formula & symmetry & theory & result \\
\hline
triclinic NiV₂F₁₂ & P1̄, No. 2 & HSE06 hybrid DFT & computed min. direct gap 3.36 eV \\
monoclinic AgBO₂ & C2/c, No. 15 & r2SCAN+rVV10 shifted to the HSE06 gap & threshold energy for direct absorption of 1 per micrometer 4.08 eV; computed absorption onset relative to the band gap 0.89 eV; threshold energy for direct absorption of 10 per micrometer 4.78 eV; direct optical absorption coefficient α at λ = 589 nm 0.00 per μm; ideal solar conversion efficiency of a 0.5 micron thick PV cell without phonon-assisted absorption 0.7 % \\
tetragonal Pd₂Be & I4/mmm, No. 139 & r2SCAN meta-GGA & formation energy -0.50 eV atom⁻¹ \\
FeRh4Ir4 & I4/mmm & r2SCAN meta-GGA & C11 561 GPa; C12 142 GPa; C13 217 GPa; C33 461 GPa; C44 212 GPa; C66 125 GPa \\
KH2C10O8S4 & P-1 & r2SCAN meta-GGA & bulk modulus B0 15 GPa \\
C16H8N4O4 & P-1 & r2SCAN+rVV10 & nitrogen 2p occupation number per atom 3.4; occupied N 2p band centre relative to the VBM -4.14 eV \\
tetragonal BaCoIrP₂ & I4̄m2, No. 119 & r2SCAN meta-GGA & D(EF) with spin-orbit interaction 0.57 per eV per atom \\
monoclinic CmPN₂ & C2/c, No. 15 & r2SCAN meta-GGA & mh* along b 1.1 m₀; effective mass of holes in a direction inclined at 4° to [101̄] 1.2 m₀; effective mass of holes in a direction inclined at 6° to [101] 4.9 m₀ \\
monoclinic YCrF₆ & C2/m, No. 12 & r2SCAN+U+rVV10 & linear pressure coefficient of Eg 19.2 meV/GPa; computed derivative of the band gap with respect to ln V -0.71 eV; computed dE_g^dir/d ln V -0.10 eV; d(log moment)/d(log volume) 0.02; bulk modulus 36.8 GPa \\
orthorhombic V₆Cr₅Fe & Immm, No. 71 & r2SCAN meta-GGA & average Bader charge of V 0.52 e; average Bader charge of Cr -0.41 e; average Bader charge of Fe -1.09 e \\
rhombohedral BaYMg₂Au₄ & R3̄m, No. 166 & r2SCAN meta-GGA & imaginary part of the interband dielectric function at 3 eV 6.1; imaginary part of the interband dielectric function at 5 eV 5.1 \\
orthorhombic Nb₂MnRh₃ & Cmmm, No. 65 & r2SCAN meta-GGA & electronic density of states at the Fermi level N(EF) 0.54 per eV per atom \\